Simulation summary

formula  case  theory  remark  ΔBE(Ru 3d5/2) vs. the substrate peak [eV]
clean RuAl(110)  surface Ru atom (bonded to 6 Al and 4 Ru, and to C of the adsorbate; 0.1 Å above the adsorbate-free surface's top heavy atom; one of 2 alike) beside reacted InMe3 (split into CH3In (on Al and Ru) and 2 × CH3 (on Al and Ru)), areal coverage of 1.00 per square nanometer  RPBE ΔSCF on r²SCAN+rVV10 geometries  its lab check passed, but had no case like this; other products may be lower  0.11